DFT results

We ran harmonic transition-state theory on RPBE//rev-vdW-DF2 on the conversion of surface-bound Al(CH3)3 and RuCl2(CO)3 into surface-bound Al(CH3)3Cl and RuCl(CO)3 on Ru(0001) (remark: only an estimate, as no saddle converged; further bonds break past the saddle) and found that its log10 of the site-normalized forward rate constant in s⁻¹ at unit coverages, 200 °C is 5.4, its log10 of the site-normalized forward rate constant in s⁻¹ at unit coverages, 300 °C is 6.6 and its log10 of the site-normalized forward rate constant in s⁻¹ at unit coverages, 400 °C is 7.4.
We ran harmonic transition-state theory on optB88-vdW//rev-vdW-DF2 on surface decomposition of Rh(CH2CHCHCH)* to Rh* + CH2CHCHCH* over Rh(111) (remark: the same calculation in rev-vdW-DF2 missed its lab check on barriers) and found that its log10 kf(200 °C) in s⁻¹ is 7.3, its log10 kf(300 °C) in s⁻¹ is 8.3, its log10 kf(400 °C) in s⁻¹ is 9.0 and its log10 of the reverse reaction rate per site in s⁻¹ at unit coverages and 300 °C is 10.3.
We ran harmonic transition-state theory on optB88-vdW//rev-vdW-DF2 on the reaction CH3CCH* → CH3CC* + H* on Si-terminated tetragonal MoSi2(112) (remark: the same calculation in rev-vdW-DF2 missed its lab check on barriers) and found that its log10 kf(200 °C) in s⁻¹ is 4.1, its log10 kf(300 °C) in s⁻¹ is 5.7, its log10 kf(400 °C) in s⁻¹ is 6.9 and its reactive sticking coefficient at 300 °C (log10) is 0.0.
When the reaction SiCl2CH2CHCH2* → CH2CHCH2* + SiCl2* on Si-terminated MnP-type RhSi(011) (axes b < a < c) is calculated with harmonic transition-state theory on optB88-vdW//rev-vdW-DF2 (remark: the same calculation in rev-vdW-DF2 missed its lab check on barriers), the log10 kf(200 °C) in s⁻¹ is 11.1, the log10 kf(300 °C) in s⁻¹ is 11.6, the log10 kf(400 °C) in s⁻¹ is 12.0 and the log10 of the reverse reaction rate per site in s⁻¹ at unit coverages and 300 °C is 8.6.
We ran harmonic transition-state theory on RPBE//rev-vdW-DF2 on the reaction SiH2Cl2* → SiH2Cl* + Cl* on Mo(111) (remark: it probably has a faster way to split) and found that its log10 kf(200 °C) in s⁻¹ is 11.6, its log10 kf(300 °C) in s⁻¹ is 11.8, its log10 kf(400 °C) in s⁻¹ is 11.9, its log10 of the reverse reaction rate per site in s⁻¹ at unit coverages and 300 °C is -5.8 and its reactive sticking coefficient at 300 °C (log10) is 0.0.
When the elementary step SiH3N(CH3)2* + * → N(CH3)2* + SiH3* on Si-terminated NbSi2(10-12) is calculated with harmonic transition-state theory on rev-vdW-DF2 (remark: this method missed its lab check on barriers; the saddle has no imaginary mode on a rigid slab; it probably has a faster way to split), the log10 kf(200 °C) in s⁻¹ is 10.2, the log10 kf(300 °C) in s⁻¹ is 10.7, the log10 kf(400 °C) in s⁻¹ is 11.0, the log10 of the reverse reaction rate per site in s⁻¹ at unit coverages and 300 °C is 7.9 and the reactive sticking coefficient at 300 °C (log10) is 0.0.
When CH3NH2* → CH3* + NH2* on Al/Co-terminated CoAl(110) is calculated with harmonic transition-state theory on RPBE//rev-vdW-DF2, the log10 kf(200 °C) in s⁻¹ is -8.8, the log10 kf(300 °C) in s⁻¹ is -4.9, the log10 kf(400 °C) in s⁻¹ is -2.1, the log10 of the reverse reaction rate per site in s⁻¹ at unit coverages and 300 °C is -6.8 and the reactive sticking coefficient at 300 °C (log10) is -18.2.
We ran harmonic transition-state theory on r2SCAN+rVV10//rev-vdW-DF2 on the reaction Al(N(CH3)2)(acac)* → Al(acac)* + N(CH3)2* on Al/Ni-terminated NiAl(110) (acac: acetylacetonate) (remark: the same calculation in rev-vdW-DF2 missed its lab check on barriers) and found that its log10 kf(200 °C) in s⁻¹ is 0.5, its log10 kf(300 °C) in s⁻¹ is 2.8, its log10 kf(400 °C) in s⁻¹ is 4.4 and its log10 of the reverse reaction rate per site in s⁻¹ at unit coverages and 300 °C is 11.2.
We ran harmonic transition-state theory on optB88-vdW//rev-vdW-DF2 on Mo(NH)Cl4(ad) → MoNCl4(ad) + H(ad) on β-Mo2N(001) (Mo/N-terminated) (remark: the same calculation in rev-vdW-DF2 missed its lab check on barriers; only an estimate, as no saddle converged; further bonds break past the saddle) and found that its log10 kf(200 °C) in s⁻¹ is -1.8, its log10 kf(300 °C) in s⁻¹ is 1.0, its log10 kf(400 °C) in s⁻¹ is 3.0 and its log10 of the reverse reaction rate per site in s⁻¹ at unit coverages and 300 °C is 1.6.
We ran harmonic transition-state theory on optB88-vdW//rev-vdW-DF2 on the reaction Ir(EtCp)(cod)* → Ir(EtCp)* + cod* on Ir(211) (cod: 1,5-cyclooctadiene) (remark: the same calculation in rev-vdW-DF2 missed its lab check on barriers; the barrier may be far too high, as the path may not begin at the reactant's lowest pose; the saddle is mainly another motion than the bond's breaking) and found that its log10 kf(200 °C) in s⁻¹ is -22.2, its log10 kf(300 °C) in s⁻¹ is -15.6, its log10 kf(400 °C) in s⁻¹ is -10.9, its log10 of the reverse reaction rate per site in s⁻¹ at unit coverages and 300 °C is -30.9 and its reactive sticking coefficient at 300 °C (log10) is 0.0.
We ran harmonic transition-state theory on rev-vdW-DF2 on the surface reaction CH2NCHC(CH2)O(ads) + O(ads) → CH2C(O)CHNCH(ads) + OH(ads) on Cu(111) (remark: this method missed its lab check on barriers) and found that its log10 of the site-normalized forward rate constant in s⁻¹ at unit coverages, 200 °C is 3.4, its log10 of the site-normalized forward rate constant in s⁻¹ at unit coverages, 300 °C is 5.1, its log10 of the site-normalized forward rate constant in s⁻¹ at unit coverages, 400 °C is 6.3 and its log10 of the reverse reaction rate per site in s⁻¹ at unit coverages and 300 °C is 5.6.
We ran harmonic transition-state theory on rev-vdW-DF2 on the reaction H2* + F* → HF* + H* on Si-terminated C49-TiSi2(021) (axes a < c < b) (remark: this method missed its lab check on barriers) and found that its log10 of the site-normalized forward rate constant in s⁻¹ at unit coverages, 200 °C is -3.2, its log10 of the site-normalized forward rate constant in s⁻¹ at unit coverages, 300 °C is -1.0, its log10 of the site-normalized forward rate constant in s⁻¹ at unit coverages, 400 °C is 0.5 and its log10 of the reverse reaction rate per site in s⁻¹ at unit coverages and 300 °C is 8.0.
We ran harmonic transition-state theory on RPBE//rev-vdW-DF2 on *SiClI3 → *SiClI2 + *I on TaSi2(10-12) (Si-terminated) (remark: the reactant is unbound in this method, so this means little) and found that its log10 kf(200 °C) in s⁻¹ is 11.3, its log10 kf(300 °C) in s⁻¹ is 11.5 and its log10 kf(400 °C) in s⁻¹ is 11.7.
We ran harmonic transition-state theory on r2SCAN+rVV10//rev-vdW-DF2 on the elementary step COOH* + * → CO* + OH* on Al-terminated Al3Ti(110) (remark: the same calculation in rev-vdW-DF2 missed its lab check on barriers) and found that its log10 kf(200 °C) in s⁻¹ is 9.5, its log10 kf(300 °C) in s⁻¹ is 10.1, its log10 kf(400 °C) in s⁻¹ is 10.5 and its log10 of the reverse reaction rate per site in s⁻¹ at unit coverages and 300 °C is -1.9.
We ran harmonic transition-state theory on rev-vdW-DF2 on (CH3)3CNH2 ligand loss from Ta((CH3)3CNH2)(NH2)* to give Ta(NH2)* and (CH3)3CNH2* on the N-terminated ε-TaN(10-11) surface (remark: this method missed its lab check on barriers) and found that its log10 kf(200 °C) in s⁻¹ is 1.2, its log10 kf(300 °C) in s⁻¹ is 3.3, its log10 kf(400 °C) in s⁻¹ is 4.8 and its log10 of the reverse reaction rate per site in s⁻¹ at unit coverages and 300 °C is 1.4.
We ran harmonic transition-state theory on optB88-vdW//rev-vdW-DF2 on HCHO(ads) → CH2(ads) + O(ads) on Ni-terminated δ-Ni2Si(100) (axes b < a < c) (remark: the same calculation in rev-vdW-DF2 missed its lab check on barriers) and found that its log10 kf(200 °C) in s⁻¹ is 6.5, its log10 kf(300 °C) in s⁻¹ is 7.6, its log10 kf(400 °C) in s⁻¹ is 8.5, its log10 of the reverse reaction rate per site in s⁻¹ at unit coverages and 300 °C is 3.0 and its reactive sticking coefficient at 300 °C (log10) is -0.4.
We ran harmonic transition-state theory on rev-vdW-DF2 on *SiH3I → *SiH2I + *H on Mo3Si(110) (Si-terminated) (remark: this method missed its lab check on barriers; it probably has a faster way to split) and found that its log10 kf(200 °C) in s⁻¹ is 10.5, its log10 kf(300 °C) in s⁻¹ is 11.1, its log10 kf(400 °C) in s⁻¹ is 11.5 and its reactive sticking coefficient at 300 °C (log10) is 0.0.
We ran harmonic transition-state theory on r2SCAN+rVV10//rev-vdW-DF2 on the reaction Ru(chd)(CO)3* → Ru(cyclo[CH2CHCHCHCHCH])(CO)3* + H* on Al-terminated RuAl(100) (chd: 1,3-cyclohexadiene) (remark: the same calculation in rev-vdW-DF2 missed its lab check on barriers; an adsorbed state has a lower form, perhaps behind a barrier; the barrier may be too low, as DFT didn't follow the whole path) and found that its log10 kf(200 °C) in s⁻¹ is 8.1, its log10 kf(300 °C) in s⁻¹ is 9.2 and its log10 kf(400 °C) in s⁻¹ is 10.0.
When the reaction RhCp(CO)* → Rh(Cp)* + CO* on Al/Rh-terminated RhAl(110) is calculated with harmonic transition-state theory on optB88-vdW//rev-vdW-DF2 (remark: the same calculation in rev-vdW-DF2 missed its lab check on barriers), the log10 kf(200 °C) in s⁻¹ is 7.6, the log10 kf(300 °C) in s⁻¹ is 8.6, the log10 kf(400 °C) in s⁻¹ is 9.2 and the log10 of the reverse reaction rate per site in s⁻¹ at unit coverages and 300 °C is 7.4.
We ran harmonic transition-state theory on RPBE//rev-vdW-DF2 on the reaction AlH3* → AlH2* + H* on Al-terminated γ-TiAl(110) and found that its log10 kf(200 °C) in s⁻¹ is 12.5, its log10 kf(300 °C) in s⁻¹ is 12.5, its log10 kf(400 °C) in s⁻¹ is 12.5, its log10 of the reverse reaction rate per site in s⁻¹ at unit coverages and 300 °C is 8.9 and its reactive sticking coefficient at 300 °C (log10) is 0.0.
When the reaction SiClF2* → SiF2* + Cl* on Si-terminated tetragonal WSi2(112) is calculated with harmonic transition-state theory on r2SCAN+rVV10//rev-vdW-DF2 (remark: the same calculation in rev-vdW-DF2 missed its lab check on barriers; the saddle has no imaginary mode on a rigid slab; the surface itself rearranges), the log10 kf(200 °C) in s⁻¹ is 10.6, the log10 kf(300 °C) in s⁻¹ is 10.9, the log10 kf(400 °C) in s⁻¹ is 11.1 and the log10 of the reverse reaction rate per site in s⁻¹ at unit coverages and 300 °C is 8.2.